Formula; Symmetry; System; Method; Remark; Result
baddeleyite-type HfO2; -; Mo_i, charge +2, spin 1, about Ci symmetry, nucleus: O with 1 Mo at 2.05 Å and 3 Hf at 2.16 to 2.20 Å, 2.05 Å from the atom with the most spin, mean of 2 alike; PBEsol on HSE06 geometries; the ground state is unsure; "¹⁷O A_iso -0.30 MHz; anisotropic ¹⁷O hyperfine coupling constant b (A∥ = a + 2b) 3.64 MHz; oxygen-17 quadrupole coupling constant (QCC) 2.03 MHz; local spin population from Voronoi analysis 0.111 electrons"
the gas-phase dissociative ionization e⁻ + AlMe2(OCH2CF3) → AlMe2⁺ + OCH2CF3 + 2 e⁻; -; -; B2GP-PLYP-D3(BJ)//ωB97X-D3(BJ); not checked against measurements; reaction threshold energy from thermochemistry at 0 K 11.32 eV
acac adsorbed on Ir(111); -; acac: acetylacetonate; RPBE//rev-vdW-DF2; the same calculation in rev-vdW-DF2 missed its lab check; energy of formation from CH4(g), H2O(g) and H2(g) 6.63 eV
CCHCHC* + O* → CCHCC* + OH* step on the (211) surface of Rh; -; -; r²SCAN+rVV10//rev-vdW-DF2; "not checked against measurements; the slab's lower magnetic state isn't used"; ΔE of reaction with adsorbates at infinite separation 0.45 eV
InAs (indium arsenide); No. 216; undissociated screw dislocation, Burgers vector 1/2⟨110⟩, line along ⟨110⟩, core structure: shuffle set, in the middle of a six-membered ring, dipole array with cores 21 Å apart; r2SCAN; not checked against measurements; "min. ΔV_Voronoi/V_bulk at the core -2.9 %; maximum change in atomic Voronoi volume relative to bulk at the dislocation core 1.1 %"
ReOBr → ReBr + O (gas phase); -; -; ωB97M-V//ωB97X-D3(BJ); "not checked against measurements; includes a large, rough spin-orbit shift; a ground state's spin is unsure"; dissociation energy at 0 K 6.72 eV
Ti atom adsorbed on the surface of a freestanding 1T-ZrS2 monolayer; -; -; HSE06; not checked against measurements; binding energy of the free neutral atom to the sheet (positive if bound) 3.99 eV
SiHMe(OEt)2 adsorbed on hydroxylated α-Al2O3(0001), with 15.3 bridging OH per nm²; -; coverage 0.73 per nm², intact; r²SCAN+rVV10; -; "deformation energy of the substrate 0.05 eV; adsorbate distortion energy 0.06 eV; interaction energy between the deformed adsorbate and the deformed surface -1.17 eV; nonlocal correlation contribution to the adsorption energy (dispersion) -0.52 eV"
F on O's site in amorphous Ga-Zn oxide (Ga:Zn = 1:5); -; mean over sites; r2SCAN; "a learned potential made the glass; not checked against measurements"; "O vacancy filling energy relative to ½F2 (q = 0 empty, q = +1 filled, E_F at the CBM, negative if exothermic) -4.35 eV; O vacancy filling energy relative to ½F2 (q = +2 empty, q = +1 filled, E_F at the CBM, negative if exothermic) -4.69 eV"
the aqueous equilibrium [In(H2O)6]³⁺ + C10H8N2 ⇌ [In(C10H8N2)(H2O)4]³⁺ + 2 H2O; -; ligand, in any protonation state: 2,2′-bipyridine; ωB97M-V/C-PCM//B3LYP-D4 with no outer waters; the same calculation in ωB97M-V/SMD missed its lab check; log10 K_assoc at T = 25 °C 16.1
the aqueous oxidation of the Si-Ge bond of Si(OH)3-GeH3 (a cluster model of SiGe) by HO2⁻; -; 3 further explicit waters, etchant at 1 mol/L, multistep oxidation; r²SCAN-D4/SMD//B3LYP-D4; this method missed its lab check; "relative Gibbs energy of the pre-reactive complex (25 °C, separated reactants as zero) -24.4 kJ/mol; Gibbs energy of activation Δ‡G for TS1 measured from the isolated reactants (formation of the Si-O bond, 25 °C) 15.0 kJ/mol; G_rel of the intermediate (adduct, 25 °C, separated reactants as reference) -4.1 kJ/mol; TS2 free energy at 25 °C referenced to infinitely separated reactants (Ge-O bond making, Si-Ge and O-O bond breaking, H transfer) -16.0 kJ/mol; ΔG of the product complex vs. separated reactants (25 °C) -467.3 kJ/mol"
the reaction CpH* → (Cp)* + H* on Co/Si-terminated CoSi2(110); -; -; RPBE//rev-vdW-DF2; not checked against measurements; ΔE of reaction with adsorbates at infinite separation 0.32 eV
one Ag atom on a substrate-free GaSe single layer with an isolated Se vacancy in the uppermost Se plane; -; -; RPBE on r²SCAN+rVV10 geometries; "not checked against measurements; from below, a trap on the path costs more to leave"; "E_b(top→bottom) through the sheet, referenced to the landing site 1.63 eV; E_b(bottom→top) through the sheet, referenced to the landing site 0.80 eV"
SiCl4 adsorbed on θ-TaN(0001) whose next N layer is fully replaced by NH; -; coverage 1.12 per nm², intact; r²SCAN+rVV10; "not checked against measurements; an idealized termination"; electronic adsorption energy ΔE_ads, exothermic negative -0.42 eV
bare amorphous InGaZnO4; -; "surface O atom (bonded to Ga, and to Si of the adsorbate; 0.4 Å above the adsorbate-free surface's top heavy atom) beside reacted trisilylamine (split into H8NSi3 (on O and Zn) and H (on Ga)), coverage 0.86 per nm²"; PBEsol ΔSCF on r²SCAN+rVV10 geometries; "its lab check passed, but had no case like this; one small patch, and a learned potential made the glass; other products may be lower"; "O 1s core-level binding energy (CLBE, from the surface's pre-adsorption vacuum level, aligned to one measured peak) 537.19 eV; XPS chemical shift of O 1s from the substrate component 1.11 eV"
Ni in place of one Al atom in the top plane of the Al/Sc-terminated Al3Sc(111) surface; -; Ni relaxes off the site; BEEF-vdW on rescaled rev-vdW-DF2 geometries; the same calculation in rev-vdW-DF2 missed its lab check on pure metals; "energy of substituting an atom from ferromagnetic solid nickel for aluminum, with the removed atom going to solid aluminum 0.28 eV; E_segr from a like site at 4.9 Å depth to this site (negative if exothermic) 0.31 eV"
vacancy-compensated Ca-doped ZrO2 in the antipolar Pbca structure, 3.12% Ca on cation sites, 1.56% V_O on O sites; -; clamped to the polar phase's (001) plane at -2% biaxial strain, in its own lowest orientation, one quasi-random Zr31CaO63 cell; PBEsol; not checked against measurements; relative energy with respect to the ferroelectric Pca2_1 film -38.7 meV per formula unit
bare Ru(0001); -; "band of the rock of CH3 bonded to N (the highest in wavenumber of 3 such; one mode per cell) at the reacting site before the step NMe2* + H* → HNMe2 (earlier: HNMe2 dissociates at a bond to H), 1.0 nm² cell"; r²SCAN+rVV10; such values missed their lab check in r2SCAN+rVV10; "ω_harm 1208 cm⁻¹; harmonic vibrational frequency upon H-to-D isotopic substitution 1057 cm⁻¹"
reaction Al(N(CH3)2)2(Cp)* → Al(N(CH3)2)(Cp)* + N(CH3)2* on Al-terminated Al3Ti(110); -; -; rev-vdW-DF2; this method missed its lab check; "forward barrier E_a,fwd, referenced to the adsorbed reactant 0.43 eV; E_TS relative to the gas-phase reactant -2.30 eV"
amorphous InGaZnO_x (In/Ga/Zn molar ratio 3/1/2); -; O atom (bonded to 2 In, 1 Ga and 1 Zn at 1.93 to 2.31 Å), defect-free, quenched sample 1; r2SCAN; "such values missed their lab check; a learned potential made the glass; the sign means little, as η is near 1"; "¹⁷O NMR quadrupolar coupling parameter C_Q 4.47 MHz; EFG asymmetry parameter η 0.90"
fragmentation of gaseous PdF3⁺ to PdF2⁺ and a neutral F atom; -; -; ωB97M-V//ωB97X-D3(BJ); "not checked against measurements; a ground state's spin is unsure"; ΔE of dissociation at 0 K 0.85 eV
(OH + H)/Ge(100)-(2×1) with one pair on every dimer and all pairs oriented alike along the row; -; band of the Ge-H stretch of GeH bonded to three Ge (one mode per cell) at the reacting site after the step O-H* + Hf(NMe2)4 → O-Hf(NMe2)3* + HNMe2, 1.3 nm² cell; PBEsol; the product may have lower forms; average length of the stretching bonds 1.548 Å
NiSi (nickel silicide); No. 62; freestanding [010]-oriented nanowire, 0.43 nm in diameter,, 4 atoms per repeat, as Ni2Si2; r2SCAN; -; broadened density of states at the Fermi level (E_F in the band gap) 0.0024 states/(eV atom)
lutetium-doped AlN, hexagonal BN-like polymorph with planarity enforced, 8.33% cation-site doping; -; stress-free, one quasi-random Al44Lu4N48 cell; r2SCAN; not checked against measurements; "a 3.344 Å; c-axis lattice constant 4.219 Å"
gaseous RuMeF3; -; name: trifluoro(methyl)ruthenium; ωB97X-D3(BJ); a ground state's spin is unsure; "ZPE correction 1.166 eV; lowest harmonic wavenumber ν̃_min 66 cm⁻¹; maximum harmonic vibrational wavenumber 3206 cm⁻¹"
SiIN(CH3)2(a) → SiN(CH3)2(a) + I(a) on the Si-terminated (10-12) face of TaSi2; -; -; r²SCAN+rVV10//rev-vdW-DF2; the same calculation in rev-vdW-DF2 missed its lab check; forward barrier E_a,fwd, referenced to the adsorbed reactant 0.59 eV
amorphous In-Ga-Zn oxide (In:Ga:Zn = 1:2:1); -; O atom (neighbours Ga at 1.83 Å (which has 4 O), Ga at 1.85 Å (4 O), In at 2.32 Å (6 O)), defect-free, quenched sample 4, 1 eV broadening, energy scale calibrated to ZnO's measured peak; r²SCAN with half a core hole; "such values missed their lab check; a learned potential made the glass"; "X-ray absorption onset E_onset at the O K edge (0.25 Mb criterion) 532.46 eV; O K-edge XAS intensity-weighted average energy (IWAE, 528–548 eV) 538.81 eV; photon energy of the 1st of 2 absorption maxima at the oxygen K edge 537.2 eV; O K-edge absorption peak energy (2nd of 2 peaks) 541.3 eV"
surface decomposition of SiBrCl* to SiCl* + Br* on the Si termination of tetragonal-phase WSi2(112); -; -; rev-vdW-DF2; this method missed its lab check; forward barrier E_a,fwd, referenced to the adsorbed reactant 0.17 eV
Al7 B1 N8; No. 8; Sb_B, an ordered alloy; r2SCAN; this charge state isn't settled; "d_NN(Sb–N) at q = -4 2.15 Å; magnitude of the Sb displacement from its lattice site for defect charge -4 0.09 Å"
H/Si(100)-(2×1) at 1 ML coverage (one H on each dimerized Si); -; band of the scissor of CH2 bonded to C and Si (one mode per cell) at the reacting site after the step Si-H* + Si(nPr)Cl3 → Si-Si(nPr)Cl2* + HCl, 1.2 nm² cell; PBEsol; "not checked against measurements; the product may have lower forms"; infrared intensity per cell for polarization perpendicular to the surface 1.7 km/mol
bare Co(0001); -; "reaction [C5H14NSi]* + Hf(NMe2)4 → NMe2* + [C5H14NSi]Hf(NMe2)3* (Hf(NMe2)4 = tetrakis(dimethylamido)hafnium) at a full inhibitor layer of (dimethylamino)trimethylsilane (bound by SiMe3(NMe2) → SiC5H14N* + ½ H2; 2.0 per nm²), less one molecule per cell,, 1.47 nm² cell"; optB88-vdW//r²SCAN+rVV10; "not checked against measurements; a structure isn't fully relaxed; from a constrained structure, not a true saddle"; "TS energy relative to separated reactants 0.63 eV; E_a from the adsorbed state 2.00 eV"
amorphous Si3N4; -; one Ne atom, at one cell's lowest site, centred 2.69 Å from the nearest atom of the undisturbed glass, closest contact Ne to N 2.72 Å; r²SCAN on r²SCAN+rVV10 geometries; "not checked against measurements; a learned potential made the glass"; gas insertion energy E_ins (w.r.t. the free gas, negative for binding) 0.22 eV